Simulation summary

We ran r2SCAN on HSE06 geometries on scandium at the gallium position neighboring manganese at the gallium position (Sc_Ga–Mn_Ga) in wurtzite gallium(III) nitride (charge +2, spin 1, about Cs symmetry, nucleus: Sc with 4 N at 2.04 to 2.14 Å, part of the defect, 3.18 Å from the atom with the most spin) (remark: not checked against measurements) and found that its eQV_zz/h at the ⁴⁵Sc nucleus is -10.4 MHz.
We ran ωB97M-V/SMD//B3LYP-D4 on the aqueous cleavage of the Ge-O bond of Ge(OH)-OGeOH (a cluster model of GeO) by acid hydrolysis with H3O⁺ (3 further explicit waters, etchant at 1 mol/L, associative path) (remark: this method missed its lab check) and found that its electronic complexation energy (reactant complex minus separated reactants) is -43.7 kJ/mol, its electronic energy of TS1 (Ge–O bond formation) relative to the isolated reactants is -42.9 kJ/mol, its first-intermediate (adduct) electronic energy relative to the free reactants is -73.7 kJ/mol, its electronic energy of TS2 (H transfer) relative to the separated reactants is -56.3 kJ/mol, its electronic energy of the addition intermediate Int2 relative to the separated-reactant asymptote is -80.2 kJ/mol and its electronic energy of transition state 3, where the germanium–oxygen bond forms, relative to infinitely separated reactants is -48.0 kJ/mol.